- CoMn8 (I4/mmm, no. 139): PBEsol (remark: not the ground state; doubtful; without LO-TO splitting) top zone-centre optical mode 276 cm⁻¹
- SrRhSn (P4/nmm, no. 129), uniaxial [110] strain of +3%: PBEsol (remark: without LO-TO splitting) top zone-centre optical mode 190 cm⁻¹
- NaSbW2O8 (I-4, no. 82): PET-OMAD-S (machine-learned potential) (remark: without LO-TO splitting) top zone-centre optical mode 882 cm⁻¹
- Pt4Pd3Si (I4/mmm, no. 139): HSE06 (remark: without LO-TO splitting) top zone-centre optical mode 256 cm⁻¹
- PtS2Cl2 (C2/m, no. 12), uniaxial [010] strain of +0.8%: HSE06+D3 (remark: without LO-TO splitting) top zone-centre optical mode 489 cm⁻¹
- In6AsP3Sb2 (P1, no. 1): PET-MAD-S 1.6+D3(BJ) (machine-learned potential) (remark: without LO-TO splitting) top zone-centre optical mode 319 cm⁻¹
- Y2Sc2InN5 (Immm): PET-OMat-S (machine-learned potential) (remark: without LO-TO splitting) top zone-centre optical mode 584 cm⁻¹
- InGa4P2As3 (R3m), +1.2% biaxial strain in the (0001) plane: r2SCAN (remark: without LO-TO splitting) top zone-centre optical mode 370 cm⁻¹